Computed values

Crystal & Space group & System & Functional & Remark & Result \\
\hline
the gas-phase ligand exchange SiH2I2 + SiH2Cl2 → SiH2ClI + SiH2ClI & - & - & transition-state theory with Eckart tunneling on ωB97M-V//ωB97X-D3(BJ) & not checked against measurements & log₁₀ of the second-order rate constant (cm³ molecule⁻¹ s⁻¹) in the infinite-pressure limit at 100 °C -35.9; log₁₀ of the second-order rate constant (cm³ molecule⁻¹ s⁻¹) in the infinite-pressure limit at 200 °C -31.5; log₁₀ of the second-order rate constant (cm³ molecule⁻¹ s⁻¹) in the infinite-pressure limit at 300 °C -28.5; log₁₀ of the second-order rate constant (cm³ molecule⁻¹ s⁻¹) in the infinite-pressure limit at 400 °C -26.4 \\
gaseous SiHF2I⁺ & - & doublet, cation of: difluoroiodosilane & ωB97X-D3(BJ) & - & bond angle ∠(H–Si–I) 108 degrees \\
bare Mo(110) & - & bis(diethylamino)silane adsorbed on a full inhibitor layer of butanethiol (bound by BuSH → C4H9S* + ½ H2; 5.9 per nm²), 1.54 nm² cell & transition-state theory on optB88-vdW//r2SCAN+rVV10 & not checked against measurements; with estimated vibrations & log10[k$_{des}$,mol (s⁻¹)] at 150 °C 11.7 \\
the (11-24) twin boundary in WC-type WC & - & - & PBEsol with spin–orbit coupling + Landauer transport & the same calculation in r2SCAN missed its lab check on pure metals' clean boundaries; a lower structure may exist & Sharvin-corrected specific resistance 8.23 fΩ m²; electron reflection coefficient R (mean) 67.9 %; Landauer conductance per unit area 0.08252 ×10¹⁵ S/m² \\
rhombohedral IGZO (ZnInGaO$_4$) & R3m & sodium substitutional on indium (NaIn), ordered cell, defect charge -2 & GGA-PBEsol & its small supercell probably lowers the symmetry & d_Na–O (6 nearest O) 2.34 Å; Na–O bond-stretching force constant (6 nearest O neighbours) 1.1 eV/Å² \\
alpha-MoSi2 & I4/mmm & r2SCAN structure & LAK + Boltzmann transport with a constant mean free path & not checked against measurements & Δρ$_⊥$/ρ$_0$ (orbital, averaged over three axes, Bλ = 100 T·nm) 0.51 %; Δρ$_⊥$/ρ$_0$ (orbital, averaged over three axes, Bλ = 1000 T·nm) 32 %; relative resistivity change from orbital motion in a longitudinal magnetic field, averaged over three axes at Bℓ = 100 T nm 0.011 %; relative resistivity change from orbital motion in a longitudinal magnetic field, averaged over three axes at Bℓ = 1000 T nm 0.41 % \\
gaseous GeF4(PMe3)⁺ & - & doublet, in loosely held pieces, cation of: tetrafluoro(trimethylphosphine)germanium & ωB97X-D3(BJ) & - & Hirshfeld atomic charge of Ge 0.79 e; least positive Hirshfeld partial charge among the fluorine atoms -0.19 e; maximum Hirshfeld partial charge among the F atoms -0.17 e; Hirshfeld spin density on Ge 0.01; lowest Hirshfeld spin population (N$_α$ − N$_β$) on one F atom 0.00; highest F Hirshfeld spin population 0.01 \\
AlF* + H* → Al* + HF* on the Rh(211) surface & - & - & rev-vdW-DF2 & this method puts whole depositions too far uphill & energy of reaction with all species adsorbed separately 1.87 eV \\